Relaxed structures from a DFT study of S on P's site at the P core of the 30° Shockley partial in InP (F-43m)

They can include metastable forms and reference structures, such as a clean host or a free molecule. Learned potentials proposed many of the starting structures, and made any amorphous part.

The defect in the dipole's cell (In288P287S, charge -1), relaxed in r2SCAN:
576
Lattice="22.3452 -20.4671 0.9988 21.172 20.4671 -0.9253 0 0 16.707" pbc="T T T"
P 13.01 9.792 -0.404
In 27.556 7.234 -0.253
P 27.526 9.794 -0.252
In 15.437 10.633 -0.273
In 29.92 10.676 -0.339
P 17.894 6.382 -0.228
P 25.151 6.381 -0.194
In 20.312 7.226 -0.191
P 20.29 9.783 -0.204
In 22.703 10.636 -0.199
P 15.468 13.195 -0.245
P 22.713 13.193 -0.157
In 17.893 14.044 -0.166
In 25.121 14.056 -0.193
In 25.221 3.824 -0.135
P 17.964 16.6 -0.069
P 25.166 16.608 -0.105
In 22.94 0.416 0.022
In 20.389 17.469 -0.042
P 13.332 -0.427 0.078
In 27.996 -2.981 0.233
In 13.542 -2.948 0.242
P 30.531 -7.233 0.392
S 11.121 -3.889 0.43
P 32.975 -3.743 0.369
In 11.148 -6.481 0.455
In 32.95 -6.324 0.484
P 8.733 -7.237 0.627
In 6.389 -2.953 0.763
In 35.415 -2.928 0.853
P 6.519 -0.41 0.933
In 4.155 0.445 0.977
P 42.941 -0.441 1.129
In 40.555 0.425 1.185
P 35.615 -0.395 1.287
P 4.424 2.994 1.258
In 6.888 3.793 1.34
P 6.933 6.366 1.439
In 35.926 3.887 1.523
P 35.972 6.439 1.561
In 9.367 7.196 1.617
P 11.879 2.912 1.74
P 33.52 3.13 1.692
In 31.148 7.3 1.704
P 31.13 9.85 1.733
In 11.796 10.671 1.665
P 9.814 -0.596 1.76
In 14.28 3.813 1.848
P 14.244 6.377 1.764
P 28.766 6.394 1.829
In 16.665 7.224 1.85
P 16.657 9.785 1.825
In 26.312 10.631 1.844
In 28.827 3.832 1.888
P 21.525 6.374 1.904
In 23.935 7.223 1.894
P 23.906 9.78 1.887
In 19.076 10.634 1.882
P 19.099 13.193 1.924
P 26.304 13.184 1.886
In 21.515 14.051 1.941
P 31.262 -0.454 1.977
P 19.177 2.974 1.951
P 26.429 2.972 1.956
In 21.59 3.818 1.966
P 21.58 16.608 2.038
In 23.996 17.482 2.006
P 16.894 -0.422 2.136
P 24.176 -0.443 2.104
In 19.305 0.422 2.108
In 26.575 0.417 2.068
In 12.067 0.372 2.178
P 19.528 -17.482 2.306
In 21.938 -16.621 2.263
P 22.009 -14.061 2.343
In 21.999 -6.393 2.336
P 21.927 -3.839 2.254
In 17.06 -2.97 2.269
In 24.341 -2.995 2.266
In 33.505 0.662 2.334
In 17.204 -13.193 2.4
In 24.428 -13.213 2.354
P 24.449 -10.653 2.377
P 17.207 -10.638 2.423
In 19.616 -9.794 2.375
In 26.874 -9.816 2.423
P 26.86 -7.254 2.385
P 19.587 -7.238 2.35
In 14.749 -6.384 2.425
P 14.646 -3.828 2.364
P 29.232 -3.842 2.354
In 31.651 -2.952 2.393
In 12.363 -9.774 2.546
In 29.281 -6.4 2.46
P 31.731 -10.69 2.564
P 12.335 -7.203 2.572
P 34.164 -7.219 2.601
In 7.528 -6.428 2.746
In 9.868 -2.898 2.656
In 36.599 -6.399 2.831
P 7.537 -3.892 2.819
P 36.658 -3.839 2.924
In 39.107 -3.009 3.027
In 7.883 0.394 3.034
P 3.009 -0.427 3.094
In 0.613 0.432 3.165
P 39.362 -0.46 3.254
In 36.974 0.372 3.359
P 8.116 2.937 3.451
P 37.098 2.957 3.574
P 10.585 6.313 3.737
In 34.77 7.286 3.655
In 10.572 3.725 3.757
In 32.379 3.992 3.806
P 32.344 6.522 3.795
In 13 7.211 3.834
P 13.008 9.787 3.774
In 29.923 10.656 3.842
In 27.555 7.237 3.92
P 27.522 9.792 3.924
In 15.433 10.637 3.903
P 15.459 13.201 3.931
P 15.525 2.971 3.969
P 30.036 2.97 3.963
In 17.947 3.817 4.025
In 25.216 3.821 4.036
P 17.889 6.375 3.951
P 25.151 6.378 3.979
In 20.307 7.222 3.987
P 20.288 9.78 3.972
In 22.701 10.634 3.979
P 22.714 13.192 4.022
In 17.886 14.044 4.014
In 25.123 14.054 3.991
In 30.122 0.389 4.103
P 22.813 2.968 4.06
P 17.951 16.602 4.12
P 25.173 16.611 4.083
In 20.376 17.469 4.136
P 27.733 -0.453 4.192
P 20.564 -0.436 4.18
In 15.653 0.424 4.221
In 22.962 0.415 4.175
P 23.138 -17.475 4.346
In 25.566 -16.621 4.35
P 18.295 -3.836 4.346
In 20.702 -2.987 4.327
In 18.319 -16.631 4.403
P 25.636 -14.06 4.444
In 20.802 -13.212 4.436
P 23.212 -7.246 4.432
In 18.374 -6.389 4.433
P 25.566 -3.851 4.372
In 27.984 -2.996 4.416
P 13.23 -0.424 4.354
P 18.393 -14.067 4.475
In 28.066 -13.223 4.513
P 20.818 -10.651 4.461
P 28.095 -10.656 4.525
In 15.999 -9.792 4.515
In 23.234 -9.804 4.461
P 15.968 -7.239 4.495
In 25.633 -6.408 4.462
P 32.987 -3.731 4.543
In 13.466 -2.961 4.473
P 13.593 -10.632 4.599
In 30.523 -9.802 4.632
P 30.534 -7.226 4.569
In 11.107 -6.369 4.679
In 32.953 -6.315 4.66
P 11.07 -3.798 4.709
P 8.729 -7.262 4.816
In 6.412 -2.998 4.955
In 35.454 -2.971 5.024
P 6.665 -0.444 5.131
In 33.586 0.656 5.131
In 4.253 0.432 5.182
P 42.898 -0.438 5.3
In 40.504 0.427 5.378
P 4.436 2.989 5.439
P 35.828 -0.471 5.489
In 6.88 3.822 5.517
P 6.931 6.385 5.614
In 35.951 3.896 5.674
P 35.977 6.445 5.727
In 9.366 7.202 5.796
In 11.796 10.672 5.841
P 11.834 2.884 5.933
P 33.563 3.107 5.863
P 14.229 6.356 5.946
In 31.14 7.296 5.906
P 31.129 9.838 5.919
In 14.265 3.788 6.032
In 28.814 3.83 6.03
P 28.757 6.39 6.002
In 16.654 7.214 6.026
P 16.65 9.776 5.998
In 26.311 10.624 6.023
P 19.194 2.976 6.123
P 26.419 2.969 6.128
In 21.604 3.822 6.141
P 21.529 6.377 6.079
In 23.939 7.222 6.068
P 23.904 9.777 6.064
In 19.071 10.626 6.058
P 19.096 13.185 6.097
P 26.299 13.176 6.071
In 21.51 14.046 6.117
P 31.465 -0.382 6.181
P 21.572 16.604 6.21
In 23.983 17.481 6.188
P 16.98 -0.436 6.258
P 24.149 -0.449 6.284
In 19.368 0.426 6.255
In 26.538 0.414 6.264
In 21.93 -16.62 6.44
P 21.921 -3.84 6.427
In 17.103 -2.986 6.438
In 24.335 -2.999 6.441
P 19.515 -17.48 6.482
P 22.005 -14.06 6.52
In 24.424 -13.208 6.53
P 19.583 -7.237 6.524
In 21.995 -6.394 6.512
P 14.717 -3.862 6.51
P 29.257 -3.818 6.529
In 12.093 0.39 6.545
In 17.209 -13.19 6.571
P 17.205 -10.636 6.597
P 24.449 -10.647 6.554
In 19.614 -9.793 6.55
In 26.875 -9.808 6.606
P 26.868 -7.244 6.564
In 14.761 -6.412 6.591
In 29.291 -6.382 6.637
In 31.679 -2.907 6.569
P 31.73 -10.687 6.741
In 12.377 -9.833 6.699
P 12.368 -7.289 6.689
P 34.161 -7.219 6.777
In 7.527 -6.444 6.928
In 9.925 -3.099 6.934
In 36.595 -6.403 7.019
P 7.526 -3.904 7.035
P 36.645 -3.845 7.13
In 39.084 -2.993 7.211
P 2.991 -0.426 7.24
In 0.602 0.435 7.308
In 7.662 0.433 7.339
P 39.3 -0.439 7.459
In 36.911 0.458 7.605
P 8.088 2.959 7.627
P 9.935 -0.633 7.775
P 37.094 3.014 7.763
In 34.767 7.26 7.835
P 10.576 6.316 7.915
P 13.006 9.787 7.95
In 10.563 3.73 7.962
In 32.362 3.899 7.955
P 32.353 6.451 7.963
In 12.995 7.211 8.013
In 29.911 10.645 8.021
P 15.56 2.975 8.138
P 29.996 2.998 8.129
P 17.898 6.388 8.125
In 27.552 7.22 8.1
P 20.287 9.784 8.15
P 27.517 9.775 8.102
In 15.433 10.629 8.08
P 15.464 13.191 8.107
In 30.172 0.45 8.21
P 22.819 2.968 8.24
In 17.97 3.835 8.194
In 25.223 3.82 8.216
P 25.147 6.375 8.158
In 20.315 7.228 8.162
In 22.7 10.632 8.156
P 22.703 13.188 8.201
In 17.888 14.041 8.187
In 25.11 14.044 8.171
P 27.778 -0.437 8.34
P 17.957 16.598 8.284
P 25.14 16.595 8.265
In 20.379 17.468 8.312
P 20.562 -0.434 8.368
In 15.862 0.439 8.361
In 22.958 0.415 8.365
P 23.135 -17.474 8.52
In 25.563 -16.619 8.529
P 18.312 -3.84 8.532
P 25.571 -3.842 8.547
In 20.713 -2.985 8.509
P 13.53 -0.488 8.458
In 18.328 -16.617 8.586
P 25.633 -14.059 8.618
In 20.801 -13.205 8.614
P 20.817 -10.645 8.638
In 23.233 -9.799 8.638
P 23.213 -7.24 8.608
In 18.373 -6.394 8.613
In 25.634 -6.4 8.638
In 13.551 -3.039 8.622
In 27.992 -2.983 8.586
P 18.391 -14.055 8.654
In 28.066 -13.231 8.702
P 28.094 -10.662 8.706
In 15.993 -9.805 8.695
P 15.97 -7.251 8.676
P 30.529 -7.229 8.747
P 32.974 -3.74 8.722
P 13.588 -10.657 8.782
In 30.519 -9.804 8.811
In 11.18 -6.57 8.825
In 32.949 -6.322 8.838
P 11.235 -4.061 8.848
P 8.741 -7.283 8.99
In 6.362 -2.99 9.143
In 35.415 -2.926 9.205
P 6.427 -0.442 9.362
In 4.085 0.455 9.394
P 42.922 -0.44 9.461
In 40.54 0.428 9.525
P 35.616 -0.393 9.637
P 4.411 2.998 9.627
In 6.876 3.797 9.725
P 6.928 6.366 9.804
In 35.924 3.888 9.878
P 35.968 6.44 9.919
P 9.993 -0.652 10.028
P 33.519 3.128 10.047
In 9.362 7.198 9.981
In 11.794 10.671 10.019
P 11.899 2.912 10.084
P 14.248 6.38 10.117
In 31.145 7.28 10.058
P 31.134 9.823 10.088
In 14.306 3.819 10.199
In 28.825 3.823 10.243
P 28.761 6.382 10.183
In 16.67 7.228 10.204
In 23.942 7.228 10.247
P 16.655 9.787 10.179
P 23.91 9.783 10.24
In 19.075 10.633 10.237
In 26.317 10.634 10.197
P 26.316 13.187 10.24
P 31.26 -0.454 10.332
P 19.198 2.981 10.3
P 26.426 2.968 10.311
In 21.606 3.827 10.317
P 21.532 6.382 10.256
P 19.091 13.191 10.278
In 21.505 14.046 10.298
In 26.574 0.413 10.424
P 21.56 16.601 10.395
In 23.971 17.474 10.375
P 17.008 -0.432 10.48
P 24.174 -0.443 10.461
In 12.27 0.392 10.478
In 19.388 0.432 10.459
In 21.931 -16.616 10.617
P 21.927 -3.836 10.611
In 17.125 -2.983 10.623
In 24.341 -2.994 10.621
P 19.521 -17.479 10.659
P 22.003 -14.057 10.696
In 24.423 -13.21 10.708
P 24.445 -10.649 10.73
In 19.611 -9.793 10.73
P 26.856 -7.253 10.742
P 19.584 -7.237 10.706
In 21.996 -6.392 10.69
P 14.746 -3.87 10.713
P 29.229 -3.84 10.708
In 31.649 -2.952 10.747
In 33.504 0.661 10.689
In 17.2 -13.193 10.755
P 17.201 -10.638 10.78
In 26.87 -9.815 10.785
In 14.77 -6.419 10.776
In 29.278 -6.399 10.815
P 31.728 -10.689 10.919
In 12.389 -9.862 10.899
P 12.392 -7.328 10.912
In 9.994 -3.112 10.86
P 34.162 -7.219 10.954
In 7.543 -6.415 11.088
In 36.596 -6.399 11.184
P 7.575 -3.871 11.182
P 36.654 -3.839 11.277
In 39.101 -3.008 11.38
In 7.872 0.345 11.385
P 2.908 -0.436 11.457
In 0.541 0.44 11.516
P 39.359 -0.458 11.602
In 36.971 0.373 11.712
P 8.158 2.894 11.79
P 37.094 2.959 11.931
In 34.774 7.276 12.028
In 10.61 3.714 12.128
P 10.59 6.306 12.084
P 13.008 9.789 12.126
In 32.378 3.989 12.163
P 32.345 6.518 12.154
In 13.002 7.213 12.188
In 29.923 10.652 12.186
P 15.555 2.98 12.316
P 30.035 2.968 12.32
P 17.9 6.386 12.303
P 25.152 6.379 12.334
In 20.317 7.229 12.34
In 27.556 7.235 12.273
P 20.293 9.785 12.326
P 27.524 9.789 12.276
In 15.432 10.638 12.257
In 22.706 10.637 12.332
P 15.456 13.202 12.285
In 25.124 14.055 12.339
P 22.816 2.971 12.417
In 17.968 3.83 12.373
In 25.217 3.822 12.391
P 22.716 13.193 12.374
In 17.881 14.044 12.37
P 25.182 16.606 12.432
In 15.765 0.433 12.53
In 22.972 0.418 12.542
In 30.12 0.388 12.46
P 17.942 16.601 12.475
In 20.364 17.469 12.494
P 27.73 -0.452 12.55
P 13.392 -0.443 12.61
P 20.577 -0.433 12.562
P 23.124 -17.471 12.702
In 25.554 -16.613 12.718
P 18.314 -3.836 12.726
P 25.562 -3.848 12.73
In 20.717 -2.984 12.695
In 18.313 -16.628 12.758
P 18.388 -14.064 12.831
P 25.63 -14.054 12.799
In 20.798 -13.209 12.791
P 20.813 -10.648 12.817
In 23.23 -9.802 12.816
P 23.208 -7.243 12.788
In 18.38 -6.39 12.797
In 25.63 -6.405 12.818
In 13.513 -2.99 12.764
In 27.982 -2.996 12.772
In 28.067 -13.235 12.886
P 28.096 -10.665 12.883
In 16.001 -9.797 12.88
P 15.977 -7.245 12.866
P 30.532 -7.228 12.923
P 32.986 -3.731 12.897
P 13.598 -10.645 12.988
In 30.521 -9.804 12.989
In 11.155 -6.455 12.968
In 32.952 -6.316 13.014
P 11.161 -3.922 12.971
P 8.747 -7.269 13.153
In 6.41 -2.953 13.3
In 35.453 -2.971 13.378
P 6.55 -0.414 13.462
In 4.179 0.431 13.511
In 33.589 0.654 13.488
P 42.869 -0.439 13.666
In 40.483 0.427 13.738
P 35.832 -0.472 13.845
P 4.434 2.984 13.789
In 6.909 3.749 13.881
In 35.95 3.896 14.036
P 6.941 6.335 13.967
P 35.978 6.446 14.1
In 9.367 7.188 14.148
P 9.81 -0.563 14.204
P 33.563 3.106 14.22
In 11.794 10.669 14.194
P 11.892 2.916 14.273
P 14.248 6.379 14.295
In 31.141 7.305 14.26
P 31.13 9.85 14.272
In 14.293 3.814 14.378
In 28.815 3.835 14.386
P 21.532 6.379 14.434
P 28.76 6.396 14.357
In 16.668 7.228 14.379
In 23.942 7.227 14.423
P 16.657 9.788 14.352
P 23.911 9.783 14.417
In 19.077 10.632 14.412
In 26.319 10.635 14.373
P 26.315 13.188 14.416
P 31.466 -0.383 14.535
P 19.192 2.979 14.48
P 26.419 2.972 14.485
In 21.602 3.823 14.498
P 19.099 13.19 14.451
In 21.513 14.049 14.469
In 23.986 17.481 14.53
P 16.959 -0.427 14.642
In 19.353 0.428 14.63
In 26.537 0.417 14.624
P 21.574 16.604 14.56
P 24.148 -0.445 14.654
In 12.077 0.368 14.664
P 19.508 -17.48 14.836
In 21.921 -16.617 14.796
P 21.922 -3.838 14.798
In 17.095 -2.975 14.799
In 24.336 -2.996 14.804
P 22.002 -14.057 14.874
In 17.209 -13.188 14.933
In 24.421 -13.205 14.886
P 24.449 -10.644 14.906
In 19.614 -9.791 14.911
P 19.583 -7.235 14.89
P 26.868 -7.244 14.917
In 21.996 -6.393 14.872
P 14.695 -3.848 14.869
P 29.258 -3.818 14.883
In 31.68 -2.908 14.924
P 17.205 -10.633 14.964
In 26.875 -9.808 14.959
In 14.768 -6.399 14.953
In 29.292 -6.383 14.991
In 9.9 -2.932 14.983
P 31.73 -10.697 15.093
In 12.375 -9.808 15.076
P 12.364 -7.25 15.065
P 34.16 -7.221 15.131
In 7.54 -6.414 15.247
In 36.594 -6.403 15.374
P 7.574 -3.878 15.371
P 36.644 -3.845 15.485
In 39.083 -2.994 15.569
P 2.962 -0.429 15.589
In 7.938 0.342 15.636
In 0.585 0.438 15.668
P 39.302 -0.441 15.828
In 36.913 0.453 15.966
P 8.141 2.911 15.994
P 37.097 3.009 16.12
In 34.762 7.284 16.2
In 10.588 3.727 16.3
In 32.364 3.907 16.31
P 10.589 6.316 16.264
P 32.354 6.462 16.319
In 13.002 7.216 16.362
P 15.54 2.973 16.496
P 29.999 3.003 16.484
In 30.176 0.454 16.564
P 22.815 2.97 16.597
In 17.954 3.824 16.551
P 20.537 -0.431 16.744
P 27.783 -0.435 16.695
In 15.723 0.423 16.707
P 23.135 -17.472 16.869
In 18.329 -16.619 16.943
In 25.566 -16.618 16.873
P 18.286 -3.829 16.903
P 25.577 -3.841 16.903
In 20.696 -2.983 16.872
P 18.395 -14.058 17.01
P 25.636 -14.058 16.969
In 20.805 -13.207 16.971
In 28.074 -13.242 17.041
P 20.822 -10.647 16.994
In 23.237 -9.8 16.993
P 15.96 -7.234 17.045
P 23.218 -7.242 16.963
In 18.369 -6.384 16.975
In 25.638 -6.399 16.992
P 28.097 -10.67 17.053
In 15.991 -9.791 17.056
P 13.58 -10.624 17.16
In 30.521 -9.809 17.161
